DFT results

Calculations on a Pb-for-In substitution (PbIn) (next to 4 Ga and 8 In) in tetragonal In₆GaBi (space group #123) (site fraction 1/24) with LDA (remark: doubtful: it includes the strain energy of another functional's geometry) yield an energy of substitution of 0.23 eV.

With MACE-MPA-0 (machine-learned potential), we obtain for In substituting for Mg in SrMg2PtGe (space group I4mm) (1 in 10) an energy of substitution of -0.04 eV.

With PET-OMat-S (machine-learned potential), we obtain for a Pd-for-Ag substitution (PdAg) (14-fold site) in trigonal Mg₄Au₂Ag₃ (space group #164) (site fraction 1/12) an energy of substitution of -0.67 eV.

With PBEsol, we obtain for a vanadium-for-Ti substitution in A15 Ti₃Pt (site fraction 1/24) an energy of substitution of 0.19 eV.